| compound | space group | method | result |
|---|---|---|---|
| monoclinic Au$_{4}$InSb (gold indium antimonide) | P2/c, No. 13 | r2SCAN | unsigned quadrupole coupling constant (QCC) of Sb 95.0 MHz; highest Sb NQR frequency 26.8 MHz |
| tetragonal LaCrAsO | P4/nmm, No. 129 | r2SCAN | unsigned quadrupole coupling constant (QCC) of Cr 5.60 MHz; highest Cr NQR frequency 2.80 MHz; As-site V$_{zz}$ -0.51 ×10²¹ V/m²; asymmetry parameter of the electric field gradient at As 0.00; unsigned quadrupole coupling constant (QCC) of As 3.83 MHz; highest As NQR frequency 1.91 MHz |
| trigonal Ba$_{3}$Ta$_{2}$MoO$_{9}$ (barium tantalum molybdenum oxide) | P$\bar{3}$m1, No. 164 | r2SCAN+U | unsigned quadrupole coupling constant (QCC) of Mo 0.178 MHz; highest Mo NQR frequency 0.053 MHz |
| La6RuPd2 | P21/c | r2SCAN | unsigned quadrupole coupling constant (QCC) of Pd 130 MHz; highest Pd NQR frequency 37.3 MHz |